Simulation summary

r²SCAN gives a Ga atom (with a share of the trapped electrons; neighbours O at 1.84, 1.87, 1.90 and 1.91 Å; nearest metal In at 3.07 Å; 2.26 Å from the defect) at an O vacancy (charge 0; the missing O was bonded to 1 In, 1 Ga and 1 Zn; nearest metals In at 1.8 Å, Zn at 1.9 Å, Ga at 2.3 Å, In at 2.9 Å and In at 3.5 Å) in InGaZnO4 (amorphous) (remark: a learned potential made the glass) a gain of s electrons in the atom's sphere (relative to the same atom without the defect) of 0.05.